Simulation summary

bare Pt(111), one impact of a neutral 6.8 eV Xe atom, incident at 45° from the normal, on a line that passes 0.70 Å from Pt at the top and 1.57 Å from Pt at the top, slab at 0 K, depths below the host's highest atom, negative above it | r2SCAN molecular dynamics (remark: one trajectory, not a mean) | r(projectile–nearest atom) at t = 129.4 fs: 2.17 Å | r(projectile–nearest atom) at t = 141.4 fs: 2.23 Å | r(projectile–nearest atom) at t = 201 fs: 3.34 Å | r(projectile–nearest atom) at t = 230.1 fs: 3.60 Å | r(projectile–nearest atom) at t = 259.1 fs: 3.95 Å | r(projectile–nearest atom) at t = 317.6 fs: 4.78 Å
clean Si(100)-p(2×2) asymmetric-dimer surface after addition of 13.5 F/nm², one impact of a neutral 25 eV Ar atom, incident along the normal, aimed at a point 0.1 Å from the middle of the widest gap between the top atoms, on a line that passes 1.44 Å from F 0.5 Å below the top and 0.89 Å from Si 3.5 Å below the top, slab at 0 K, depths below the host's highest atom, negative above it | r2SCAN molecular dynamics (remark: one trajectory, not a mean) | r(projectile–nearest atom) at t = 672.5 fs: 3.34 Å
rearranged form of amorphous SiO2 with F, one impact of a neutral 5 eV H atom, incident along the normal, on a line that passes 0.56 Å from F 1.4 Å below the top and 0.92 Å from Si 2.3 Å below the top, slab at 0 K, depths below the host's highest atom, negative above it | r2SCAN molecular dynamics (remark: one trajectory, not a mean; a learned potential made the glass) | r(projectile–nearest atom) at t = 13 fs: 1.77 Å | r(projectile–nearest atom) at t = 15.3 fs: 2.28 Å | r(projectile–nearest atom) at t = 22 fs: 2.16 Å | r(projectile–nearest atom) at t = 29.2 fs: 1.43 Å | r(projectile–nearest atom) at t = 37.5 fs: 0.93 Å | r(projectile–nearest atom) at t = 46.2 fs: 2.67 Å
clean W(110), one impact of a neutral 15 eV Ar atom, incident along the normal, on a line that passes 0.87 Å from W at the top and 0.84 Å from W 2.1 Å below the top, slab at 0 K, depths below the host's highest atom, negative above it | r2SCAN molecular dynamics (remark: one trajectory, not a mean) | r(projectile–nearest atom) at t = 1.3 fs: 4.28 Å | r(projectile–nearest atom) at t = 8.9 fs: 3.65 Å | r(projectile–nearest atom) at t = 16.6 fs: 3.02 Å | r(projectile–nearest atom) at t = 24.4 fs: 2.40 Å | r(projectile–nearest atom) at t = 32.9 fs: 1.84 Å | r(projectile–nearest atom) at t = 37 fs: 1.72 Å
clean Cu(111), one impact of a neutral 25 eV Ar atom, incident along the normal, on a line that passes 1.39 Å from Cu at the top and 1.43 Å from Cu at the top, slab at 0 K, depths below the host's highest atom, negative above it | r2SCAN molecular dynamics (remark: one trajectory, not a mean) | r(projectile–nearest atom) at t = 1.2 fs: 3.97 Å | r(projectile–nearest atom) at t = 7.1 fs: 3.37 Å | r(projectile–nearest atom) at t = 13 fs: 2.80 Å | r(projectile–nearest atom) at t = 19.1 fs: 2.26 Å | r(projectile–nearest atom) at t = 25.5 fs: 1.82 Å | r(projectile–nearest atom) at t = 30.1 fs: 1.66 Å
fluorinated monoclinic HfO2(-111), with 18.3 F per nm², one impact of a neutral 35 eV Ar atom, incident along the normal, aimed at a point 0.1 Å from the highest Hf atom, on a line that passes 0.54 Å from F 1.8 Å above the top and 0.10 Å from Hf at the top, slab at 0 K, depths below the host's highest atom, negative above it | r2SCAN molecular dynamics (remark: one trajectory, not a mean) | r(projectile–nearest atom) at t = 36 fs: 2.07 Å | r(projectile–nearest atom) at t = 49.5 fs: 2.08 Å | r(projectile–nearest atom) at t = 78.9 fs: 2.51 Å | r(projectile–nearest atom) at t = 106.6 fs: 2.73 Å | r(projectile–nearest atom) at t = 146.3 fs: 3.34 Å | r(projectile–nearest atom) at t = 172.2 fs: 3.60 Å
Si3N4 (amorphous, rearranged, with NH2 and NH), one impact of a neutral 15 eV Ar atom, incident along the normal, aimed at a point 0.1 Å from the middle of the widest gap between the top atoms, on a line that passes 1.87 Å from H 2.1 Å below the top and 0.54 Å from N 3.1 Å below the top, slab at 0 K, depths below the host's highest atom, negative above it | r2SCAN molecular dynamics (remark: one trajectory, not a mean; a learned potential made the glass) | r(projectile–nearest atom) at t = 63.9 fs: 2.40 Å | r(projectile–nearest atom) at t = 91.5 fs: 2.44 Å | r(projectile–nearest atom) at t = 172.5 fs: 2.30 Å | r(projectile–nearest atom) at t = 222 fs: 3.01 Å | r(projectile–nearest atom) at t = 272.6 fs: 2.70 Å | r(projectile–nearest atom) at t = 337.5 fs: 3.28 Å
graphite(0001), one impact of a neutral 66 eV Ar atom, incident along the normal, on a line that passes 0.70 Å from C at the top and 0.72 Å from C at the top, slab at 0 K, depths below the host's highest atom, negative above it | r2SCAN molecular dynamics (remark: one trajectory, not a mean) | r(projectile–nearest atom) at t = 0.7 fs: 3.39 Å | r(projectile–nearest atom) at t = 4.4 fs: 2.76 Å | r(projectile–nearest atom) at t = 8 fs: 2.15 Å | r(projectile–nearest atom) at t = 11.9 fs: 1.61 Å | r(projectile–nearest atom) at t = 15.5 fs: 1.34 Å | r(projectile–nearest atom) at t = 16.5 fs: 1.33 Å